Crystal & System & Method & Wiberg index of the scissile W–O bond to the leaving group & Charge of the central W in Knizia's intrinsic atomic orbital scheme [e] & IAO charge on the leaving O [e] \\
\hline
3rd TS for W-O cleavage with HF2⁻(aq) as the etching species and the WO2(OH)-OWO2OH cluster standing in for WO3 & 1 further explicit water, etchant at 1 mol/L, a path on which the metal first binds the new group; at this point: W-O breaks & ωB97M-V/SMD//B3LYP-D4 & 0.03 & 2.17 & -0.75 \\